Calculated properties

When LaTiSe3 [Cmcm] (double counting: fixed, kelvin: 600) is calculated with PBEsol+DMFT at 600 K with a fixed double counting, paramagnetic, the maximum persistent local magnetic moment along one axis in the paramagnetic state (DMFT) is 0.8 μB and the largest unscreened (instantaneous) local moment along one axis within DMFT is 1.58 μB.